At the r2SCAN+SOC level, orthorhombic Hg1 Mg1 Te2 in Pmn2_1, #31 shows an energy of formation of -0.63 eV/atom. According to r2SCAN+rVV10, monoclinic K2 O3 Pd1 in C2/m, #12 has an energy of formation of -1.08 eV/atom. According to TM, Rb2ZnGeTe4 in I-42m has an energy of formation of -0.63 eV/atom. At the PBEsol level, orthorhombic Al1 B1 Ga1 P3 in C222_1, #20 shows an energy of formation of -0.36 eV/atom. According to MACE-MPA-0 (machine-learned potential), monoclinic Ta5 Ti1 in C2/m, #12 has an energy of formation of 0.04 eV/atom. According to SevenNet-0 (machine-learned potential), orthorhombic Ge1 O8 Si1 Sr4 in F222, #22 has an energy of formation of -2.79 eV/atom. At the r2SCAN level, hexagonal Ir2 Si1 in P-62m, #189 shows an energy of formation of -0.35 eV/atom. According to LDA, tetragonal Ba2 O6 Pb1 Zr1 in I4/m, #87 (remark: doubtful: it includes the strain energy of another functional's geometry) has an energy of formation of -2.92 eV/atom. At the r2SCAN level, monoclinic C1 N3 Nb3 Ru1 in Pm, #6 shows an energy of formation of -0.72 eV/atom. According to PBEsol, orthorhombic Ba1 Mg1 Sr2 Te4 in Cmmm, #65 has an energy of formation of -1.48 eV/atom. At the r2SCAN+SOC level, AgLaSn in P63/mmc shows an energy of formation of -0.71 eV/atom. At the LAK level, Ti3ZnC2 MAX phase shows an energy of formation of -0.75 eV/atom.